Computed values

trigonal ordered Si0.5Sn0.5 [P3m1], -0.75% (0001) biaxial strain by PET-MAD-S 1.6 (machine-learned potential) → total energy per atom referenced to zero strain 1.176 meV atom⁻¹, ⟨σ∥⟩ (tension positive) -0.932 GPa
As5P, 2D sheet, ε_biax = +1.5% in plane by MACE-MPA-0 (machine-learned potential) → total energy per atom referenced to zero strain 3.839 meV atom⁻¹, average in-plane stress (tensile positive) 0.944 N/m
ilmenite cadmium metastannate, uniaxial strain ∥ [11-20]: +2%, transverse dimensions constant by PET-OMAD-S+D3(BJ) (machine-learned potential) → total energy per atom referenced to zero strain 4.050 meV atom⁻¹, applied uniaxial stress (σ > 0 for tension) 5.008 GPa
SmB5C [P4mm], +0.5% biaxial strain in the (001) plane by SevenNet-l3i5 (machine-learned potential) → total energy per atom referenced to zero strain 0.532 meV atom⁻¹, ⟨σ∥⟩ (tension positive) 1.742 GPa
tetragonal GaBN2 [P-4m2], -1% axial strain in the [110] direction by DFT (PBEsol) → total energy per atom referenced to zero strain 0.848 meV atom⁻¹, applied uniaxial stress (σ > 0 for tension) -3.067 GPa
cubic Ta7Ni intermetallic [Im-3m], +1.5% (110) biaxial strain by EAM (force field) → total energy per atom referenced to zero strain 6.286 meV atom⁻¹, ⟨σ∥⟩ (tension positive) 3.804 GPa
guanajuatite (bismuth selenide), +0.75% axial strain in the [010] direction by PET-OMat-S (machine-learned potential) → total energy per atom referenced to zero strain 0.284 meV atom⁻¹, applied uniaxial stress (σ > 0 for tension) 0.381 GPa
monoclinic ordered Zr0.5Ti0.5S2 [P2/m], -3% (100) biaxial strain by rev-vdW-DF2 → total energy per atom referenced to zero strain 20.47 meV atom⁻¹, ⟨σ∥⟩ (tension positive) -5.379 GPa
tetragonal NiAgGa4 intermetallic [P4/mmm], -1% axial strain in the [001] direction by r2SCAN meta-GGA (remark: doubtful) → total energy per atom referenced to zero strain 0.270 meV atom⁻¹
cubic cesium strontium hydride CsSrH3 [Pm-3m], uniaxial strain ∥ [001]: +2%, transverse dimensions constant by PET-OMat-S (machine-learned potential) → total energy per atom referenced to zero strain 1.215 meV atom⁻¹, applied uniaxial stress (σ > 0 for tension) 0.806 GPa
monoclinic SrCF [C2/m], -3% (001) biaxial strain by WC → total energy per atom referenced to zero strain 10.88 meV atom⁻¹, ⟨σ∥⟩ (tension positive) -3.499 GPa
rhombohedral GeSi12C [R3m], +1.5% (0001) biaxial strain by MACE-MPA-0 (machine-learned potential) → total energy per atom referenced to zero strain 5.021 meV atom⁻¹, ⟨σ∥⟩ (tension positive) 2.736 GPa
trigonal Ga6TeSe2S3 [P3m1], uniaxial strain ∥ [1-100]: +1.5%, transverse dimensions constant by PET-OMat-S+D3(BJ) (machine-learned potential) → total energy per atom referenced to zero strain 1.516 meV atom⁻¹, applied uniaxial stress (σ > 0 for tension) 1.336 GPa
cubic zirconium arsenide Zr3As4 [I-43d], -0.8% axial strain in the [001] direction by SevenNet-0 (machine-learned potential) → total energy per atom referenced to zero strain 0.410 meV atom⁻¹, applied uniaxial stress (σ > 0 for tension) -0.903 GPa
tetragonal SrMg2Ag4 intermetallic [I4/mmm], +3% axial strain in the [110] direction by PET-OMat-S (machine-learned potential) → total energy per atom referenced to zero strain 3.471 meV atom⁻¹, applied uniaxial stress (σ > 0 for tension) 1.688 GPa
RuIrNi2Al4 [Pmm2], +0.75% biaxial strain in the (001) plane by r2SCAN meta-GGA → total energy per atom referenced to zero strain 1.715 meV atom⁻¹, ⟨σ∥⟩ (tension positive) 2.898 GPa
tetragonal ordered TaW0.8Mo0.2 [P4/mmm], -3% axial strain in the [110] direction by HSE06 hybrid DFT (remark: doubtful) → total energy per atom referenced to zero strain 8.521 meV atom⁻¹
orthorhombic Co3GeSi [Cmcm], (001)-plane biaxial strain: -2.4%, cell clamped out of plane by DFT (PBEsol) (remark: doubtful) → total energy per atom referenced to zero strain 21.00 meV atom⁻¹
Fe3B [I-42m], -3.6% biaxial strain in the (100) plane by PET-OMat-S (machine-learned potential) → total energy per atom referenced to zero strain 21.50 meV atom⁻¹, ⟨σ∥⟩ (tension positive) -10.51 GPa
tetragonal AgGa2PSe2 [I-4m2], +1% (001) biaxial strain by r2SCAN meta-GGA → total energy per atom referenced to zero strain 1.172 meV atom⁻¹, ⟨σ∥⟩ (tension positive) 0.856 GPa
Co3CuAl4 [P2/m], +3.6% uniaxial strain along [001] by PET-OMat-S (machine-learned potential) → total energy per atom referenced to zero strain 9.849 meV atom⁻¹, applied uniaxial stress (σ > 0 for tension) 7.040 GPa
orthorhombic barium nickel oxide BaNiO2 [Cmcm], +1.6% (100) biaxial strain by r2SCAN meta-GGA (remark: doubtful: two programs disagree under PBEsol) → total energy per atom referenced to zero strain 4.192 meV atom⁻¹
rhombohedral ordered CdS0.5Se0.5 [R-3m], shear strain of +4.5% between the [1-100] and [11-20] directions by SOGGA → total energy per atom referenced to zero strain 4.115 meV atom⁻¹, shear stress τ 1.476 GPa
orthorhombic FeB (iron monoboride) [Cmcm], uniaxial strain ∥ [010]: +1.5%, transverse dimensions constant by CHGNet 0.3.0 (machine-learned potential) → total energy per atom referenced to zero strain 1.511 meV atom⁻¹, applied uniaxial stress (σ > 0 for tension) 3.957 GPa